DFT results

PtRu2Sc8 (Imm2) by r²SCAN => states at the Fermi level per eV per atom of its element (Sc 3d) 1.02, states at the Fermi level per eV per atom of its element (Ru 4d) 0.24, states at the Fermi level per eV per atom of its element (Pt 5d) 0.19